First-principles data

Within transition-state theory on r²SCAN+rVV10, the reaction Ru(C5H5)* + H2 → RuH(C5H5)* + H* (with that H on an atom that held the fragment) on hydroxylated monoclinic ZrO2(-111), with 4.5 bridging OH per nm², carrying the product of O-H* + RuCp2 → O-Ru(C5H5)* + CpH (10 Pa gas pressure, 1.33 nm² cell) (remark: not checked against measurements; a lower path may exist; the precursor's own reaction is doubtful) is found to have an activation energy for reaction out of the adsorbed state from the Arrhenius equation at 250 °C of 0.85 eV, a log10 of the forward prefactor in s⁻¹ at 250 °C, with the adsorbed state as the initial state of 11.2, a log10 of the first-order rate constant for reaction of the adsorbed species, in s⁻¹, at 250 °C of 3.0, a log10 of the reverse rate constant in s⁻¹ at 250 °C of 1.0 and a log10 of the forward rate per site in s⁻¹ at 250 °C, ignoring the reverse reaction of -5.5.